| formula | symmetry | case | functional | result |
|---|---|---|---|---|
| ScAgCuAl | F-43m | - | PET-MAD-S 1.6 (machine-learned potential) | softest optical mode frequency at q = 0 (negative if unstable) 105.5 1/cm |
| MoOBr2I2 | C2/m | +1.5% biaxial strain in the (001) plane | rVV10 | softest optical mode frequency at q = 0 (negative if unstable) -139.7 1/cm |
| chalcopyrite cadmium tin arsenide | I-42d | +2% axial strain in the [110] direction | PBEsol | softest optical mode frequency at q = 0 (negative if unstable) 40.72 1/cm |
| monoclinic TaP4 (tantalum phosphide) | C2/c | - | PBEsol | softest optical mode frequency at q = 0 (negative if unstable) 106.8 1/cm; λ 0.329; electron mean free path λ (300 K) 9.051 nm |
| rhombohedral MgHf2C (magnesium hafnium carbide) | R-3m | - | PBEsol | softest optical mode frequency at q = 0 (negative if unstable) 124.6 1/cm; phonon-limited basal-plane resistivity at 300 K 20.98 micro-ohm cm; ρc (phonon-limited, 300 K) 43.50 micro-ohm cm; λ 0.289; electron mean free path λ (300 K) 9.406 nm |
| rhombohedral Ru-Ni-Ag compound RuNi2Ag | R-3m | in the CoNi2Ag lattice | PBEsol | softest optical mode frequency at q = 0 (negative if unstable) 78.51 1/cm |
| orthorhombic Ga5AlP4Sb2 | Pmm2 | -0.75% equibiaxial strain in (001) | HSE06 | softest optical mode frequency at q = 0 (negative if unstable) 53.56 1/cm |
| AlB2-type ScB2 | P6/mmm | -1.6% biaxial strain in the (0001) plane | PBEsol | softest optical mode frequency at q = 0 (negative if unstable) 431.3 1/cm |
| rhombohedral Cd3Zn2Te5 (cadmium zinc telluride) | R3m | -1.5% axial strain in the [11-20] direction | PBEsol | softest optical mode frequency at q = 0 (negative if unstable) 21.82 1/cm |
| beta-cristobalite silica | I-42d | +2% axial strain in the [110] direction | PBEsol | softest optical mode frequency at q = 0 (negative if unstable) 113.9 1/cm |
| cubic Hf3SiC | Pm-3m | - | MACE-MPA-0 (machine-learned potential) | softest optical mode frequency at q = 0 (negative if unstable) 74.93 1/cm |
| orthorhombic Ga2PSb | Pmn2_1 | - | r²SCAN | softest optical mode frequency at q = 0 (negative if unstable) 38.54 1/cm; orientation-averaged phonon thermal conductivity at 300 K 23.01 W/m-K; isotropic average of the lattice thermal conductivity tensor at 300 K in the absence of isotopic disorder 23.70 W/m-K |
| Pt2Au | I4/mmm | - | HSE06 | softest optical mode frequency at q = 0 (negative if unstable) 83.25 1/cm |
| hexagonal WNbCSn | P-6m2 | - | PBEsol | softest optical mode frequency at q = 0 (negative if unstable) 46.48 1/cm; phonon-limited basal-plane resistivity at 300 K 30.59 micro-ohm cm; ρc (phonon-limited, 300 K) 55.04 micro-ohm cm; λ 0.801; electron mean free path λ (300 K) 3.129 nm |
| monoclinic Ag2CdSnS4 (silver cadmium tin sulfide) | Pm | +1.5% axial strain in the [100] direction | PET-OMat-S (machine-learned potential) | softest optical mode frequency at q = 0 (negative if unstable) 27.11 1/cm |
| monoclinic Co-Ni-Cu compound CoNi3Cu2 | P2/m | - | r²SCAN | softest optical mode frequency at q = 0 (negative if unstable) 111.8 1/cm |
| tetragonal Cs2YbCl4 (cesium ytterbium chloride) | I4/mmm | - | PBEsol | softest optical mode frequency at q = 0 (negative if unstable) 38.94 1/cm |
| monoclinic Pt3TeS5 | Cm | +3% axial strain in the [010] direction | r²SCAN+D3(BJ) | softest optical mode frequency at q = 0 (negative if unstable) 58.51 1/cm |
| Ca2Co3Au | R-3m | +1% biaxial strain in the (10-10) plane | CHGNet 0.3.0 (machine-learned potential) | softest optical mode frequency at q = 0 (negative if unstable) -80.93 1/cm |
| trigonal Zr2SSeTe2 | P3m1 | ε = +1.6% along [11-20], all other strain components zero | r²SCAN+D3(BJ) | softest optical mode frequency at q = 0 (negative if unstable) 19.89 1/cm |
| rhombohedral CaGeF6 | R-3m | - | r²SCAN | softest optical mode frequency at q = 0 (negative if unstable) -53.65 1/cm; ⟨ε∞⟩ 2.241; polarization-averaged long-wavelength refractive index 1.497; birefringence (ne − no) 0.031 |
| hexagonal MgZnO2 (magnesium zinc oxide) | P-6m2 | 1.5 GPa | PBEsol | softest optical mode frequency at q = 0 (negative if unstable) 198.1 1/cm; orientation-averaged phonon thermal conductivity at 300 K 29.50 W/m-K; lattice contribution to the thermal conductivity normal to the c axis at 300 K 23.85 W/m-K; c-axis lattice thermal conductivity at 300 K 40.80 W/m-K; isotropic average of the lattice thermal conductivity tensor at 300 K in the absence of isotopic disorder 30.74 W/m-K |
| monoclinic AlB2N3 | Cm | -3% axial strain in the [100] direction | rev-vdW-DF2 | softest optical mode frequency at q = 0 (negative if unstable) 145.7 1/cm; orientation-averaged phonon thermal conductivity at 300 K 192.1 W/m-K; isotropic average of the lattice thermal conductivity tensor at 300 K in the absence of isotopic disorder 201.4 W/m-K |
| orthorhombic CdHg2Se2Te | Imm2 | - | r²SCAN | softest optical mode frequency at q = 0 (negative if unstable) 19.65 1/cm |